First-principles data

| Compound | Symmetry | System | Functional | Remark | Result |
|---|---|---|---|---|---|
| MgTaCu2 | #123 | - | GGA-PBEsol | - | volume 14.7 Å³/atom |
| Ta3S2 | #139 | same cell size and shape as V3S2 | HSE06+D3(BJ) | doubtful: a control may not isolate what it is meant to, or may not be quite as described | lowest optical phonon at the zone centre (negative if imaginary) 134.0 cm⁻¹ |
| MgTiAuAg | #216 | - | PBEsol+DMFT | - | largest lasting moment of a d shell in the paramagnet 0.334 μB; largest instantaneous moment of a d shell 1.786 μB; mass enhancement of the quasiparticles 1.284 |
| SrIn2I4 | #12 | at p = 2 GPa | r²SCAN | - | volume 38.8 Å³/atom |
| Ti2Pt2Ni2InAl | #115 | - | GGA-PBEsol | without LO-TO splitting | top optical phonon 329 cm-1 |
| TiPtZn | #129 | - | r²SCAN | - | volume 15.7 Å³/atom |
| CuSn3O4 | #25 | - | TASK | - | density of states within about 0.2 eV of the Fermi level 0.188 states/eV per atom |
| Ta2NbAsP2 | Amm2 | - | mBEEF | doubtful: it includes the strain energy of another functional's geometry | energy of formation -0.80 eV/atom |